DFT results

Within r2SCAN+U, RhNiAsO₆ (P-31c) is found to have a ρ × λ (worst axis) of 190 ×10⁻¹⁶ Ω m² and a degree of spin polarization of the current of 100 %. ScZnAlGe2 (P3m1) was studied in r²SCAN, where its C11 equals 162 GPa, its C12 equals 55.1 GPa, its C13 equals 40.5 GPa, its C33 equals 149 GPa, its C44 equals 43.1 GPa and its C14 equals 7.3 GPa. GdHPo (P-6m2) was studied in HSE, where its theoretical smallest direct gap equals 2.15 eV and its theoretical electronic band gap E_g with SOC included equals 1.55 eV. Within r²SCAN, SnIrHo (P-62m) is found to have a number of electrons in occupied 5p states per Sn atom of 2.7 and a barycentre of the filled part of the Sn 5p band referenced to the Fermi energy of -3.20 eV. CaZn2(OH)6·2H2O (P21/c) was studied in r²SCAN, where its average electron effective mass equals 0.48 mₑ. Ni₉TaSi₂ (P4/mmm) was studied in r²SCAN, where its minimum Ni–Si interatomic distance equals 2.43 Å, its distance between nearest nickel atoms equals 2.45 Å and its minimum Ta–Ni interatomic distance equals 2.50 Å. Within HSE, SrCuZnP₂O₈ (P-1) is found to have a largest unsigned sphere-projected magnetic moment among copper sites of 0.78 μB. Within r2SCAN+rVV10, SnSr₄Te₅ (I4) is found to have an energy spacing of the two uppermost valence bands of 0.80 eV. NbV2W3Mo6 (Cmmm) was studied in r²SCAN, where its number of electrons in occupied 4d states per Mo atom equals 5.2 and its barycentre of the filled part of the Mo 4d band referenced to the Fermi energy equals -2.65 eV. CsH2PO3Se (Cm) was studied in r²SCAN, where its distance to the convex hull equals 8 meV per atom, its E_coh equals 4.05 eV atom⁻¹ and its density equals 3.43 g cm⁻³. MnPd2F8 (C2/c) was studied in r2SCAN+U, where its shear modulus equals 14.2 GPa, its Young's modulus equals 36.9 GPa, its Poisson ratio equals 0.29, its density equals 4.57 g cm⁻³, its B equals 18.2 GPa and its A^U equals 5.8. Within r²SCAN, GaIr₃Ca₂Ge₄ (P-4m2) is found to have an ε″ (interband, 3 eV) of 9.0 and an ε″ (interband, 5 eV) of 6.9. Within r2SCAN with spin–orbit coupling, Li3OsH7 (Cm) is found to have a spin-splitting energy ΔE (VB) of 35 meV and a conduction-electron spin splitting of 100 meV. GaAuCa (P-6m2) was studied in r²SCAN, where its N(E_F) equals 0.42 per eV per atom. Within r2SCAN with spin–orbit coupling, ScLa₃S₆ (P2₁/m) is found to have a spin-splitting energy ΔE (VB) of 0.00 meV, a VB spin-splitting coefficient α of 0.00 eV Å, a conduction-electron spin splitting of 0.00 meV and a spin-splitting parameter α of the conduction band of 0.00 eV Å. RaVF6 (C2/m) was studied in HSE, where its theoretical smallest direct gap equals 3.33 eV and its theoretical electronic band gap E_g with SOC included equals 3.24 eV.